Computed values

Si, Au–Ga defect pair (AuSi–GaSi), charge 0, spin 1, about C3v symmetry, nucleus: Si with 4 Si at 2.36 to 2.37 Å, 5.82 Å from the atom with the most spin, mean of 3 alike / DD-PBE0 on HSE06 geometries (remark: the ground state is unsure; the isotropic part lacks core polarization) / isotropic ²⁹Si hyperfine parameter A$_{iso}$ -5.26 MHz / b(²⁹Si) (A∥ = a + 2b) -1.42 MHz
β-Si$_{3}$N$_{4}$(0001) (NH$_{2}$: 6.0/nm², NH: 6.0/nm²), reaction N-SiH2(NEt2)* + NH2 → N-SiH2(NEtCHMe)* + NH3 (hydrogen abstraction by a radical; following N-H* + SiH2(NEt2)2 → N-SiH2(NEt2)* + HNEt2; the grafted Si is bonded to one NH of the surface), 1.50 nm² surface cell / r2SCAN+rVV10 (remark: not checked against measurements) / reaction energy with reactants and products at infinite separation -0.80 eV / pre-desorption reaction energy E$_{rxn}$ (vs. separated reactants) -0.96 eV / energy change on desorption of the product molecule (adsorbed → gas) 0.16 eV
the reaction SiBr3N(CH3)2* → SiBr2N(CH3)2* + Br* on Mo/Si-terminated tetragonal MoSi2(110) / optB88-vdW//rev-vdW-DF2 (remark: not checked against measurements; an adsorbate has partly split) / reaction energy at infinite separation of the adsorbed species -0.42 eV
CH$_{2}$NH at Al-terminated ZrAl$_{3}$(110) (D0₂₃ phase) / rev-vdW-DF2 / change in zero-point vibrational energy (ZPVE) upon adsorption 0.06 eV / net atoms-in-molecules (AIM) charge of the adsorbate -1.48 e / work function change upon adsorption at one adsorbate per 1.47 nm² -0.08 eV / ω$_{max}$ of the adsorbate (harmonic) 3312 cm⁻¹
hydroxylated monoclinic HfO$_{2}$($\bar{1}$11) surface (2.3 terminal OH/nm², 2.3 bridging OH/nm²), surface O atom (bonded to 3 Hf, and to Co of the adsorbate; 1.3 Å below the adsorbate-free surface's top heavy atom) beside the adsorbed product of the step O-H* + CoCp2 → O-Co(C5H5)* + CpH, surface coverage 0.76 nm⁻² / r2SCAN+rVV10 (remark: the product may have lower forms) / shortest O-Hf bond distance 2.16 angstrom / longest O–Hf bond length 2.27 angstrom / substrate–adsorbate bond distance d(O–Co) 1.93 angstrom
Sn-N bond-breaking reaction in wet etching of an oxidized tin nitride surface (modeled as the cluster SnF$_{3}$-NHSn(OH)$_{3}$) by aqueous HF$_{2}$⁻, +3 explicit H₂O, c(etchant) = 1 mol/L, metal first coordinates the entering group, alternative to the most favorable path found / ωB97M-V/C-PCM//B3LYP-D4 (remark: this method missed its lab check; the metal has fewer neighbors than in many solids, so may react far more easily than its film; the metal may hold too few waters; ωB97M-V's barriers on metals are below measured ones; forms with a further bridge, which can be much lower, were left out) / Δ‡G at 25 °C (greatest increase from the reactants or any preceding local minimum) 119.5 kJ mol⁻¹
a-GaZnO (Ga:Zn = 5:1), Ga atom (bonded to 4 O; 2.87 Å from the defect) at interstitial H (charge +1; as a hydroxyl; nearest metals Ga at 2.4 Å, Ga at 2.4 Å, Ga at 2.5 Å, Ga at 2.9 Å and Zn at 3.1 Å) / r2SCAN meta-GGA (remark: such values missed their lab check; a learned potential made the glass) / nuclear quadrupole coupling constant C_Q of ⁷¹Ga 10.0 MHz / electric-field-gradient (EFG) asymmetry η 0.54
Ga$_{2}$O$_{3}$ with an amorphous structure, Ga atom (bonded to 4 O; to 5 O without the defect; 2.63 Å from the defect) at an O vacancy holding one H (charge -1; as H on metal; the missing O was bonded to 3 Ga; nearest metals Ga at 1.4 Å, Ga at 1.5 Å, Ga at 2.6 Å, Ga at 2.8 Å and Ga at 3.4 Å) / LAK on r2SCAN geometries (remark: such values missed their lab check; a learned potential made the glass; the structure isn't a minimum in HSE06; metals trap two of the electrons) / nuclear quadrupole coupling constant C_Q of ⁷¹Ga 46.8 MHz
Hf in P63/mmc, Nb on Hf's site / RPBE on r2SCAN geometries (remark: not checked against measurements) / Nb defect formation energy (reference: elemental bulk Nb) 0.56 eV
added oxygen atom in amorphous ZrB$_{2}$, averaged over structural models / r2SCAN on a learned potential's geometries (remark: a learned potential made the glass; too high, as those sites weren't relaxed in DFT) / median relative energy of the remaining sites above the ground-state site 2.82 eV
α-cristobalite SiO2(101) with 4.9 single silanols per nm², band of the Si-O stretch of OH bonded to Hf and Si (one mode per cell) at the reacting site after the step Si-O-H* + HfCl4 → Si-O-HfCl3* + HCl (earlier: SiCl4 binds at O-H and loses Cl as HCl, then H2O replaces the grafted group's Cl with OH, releasing HCl (three times)), 1.6 nm² cell / DFT (PBEsol) (remark: not checked against measurements; the product may have lower forms) / surface-normal component of the infrared intensity per cell 62 km/mol
a-InGaO (In:Ga = 1:2), O atom (bonded to 1 In and 2 Ga; 3.78 Å from the defect) at an O vacancy (charge 0; the missing O was bonded to 1 In and 2 Ga; nearest metals Ga at 1.7 Å, In at 1.8 Å, Ga at 2.4 Å, Ga at 3.4 Å and Ga at 3.4 Å) / HSE06 on r2SCAN geometries (remark: such values missed their lab check; a learned potential made the glass; it may ionize in a larger cell) / C_Q(¹⁷O) 5.11 MHz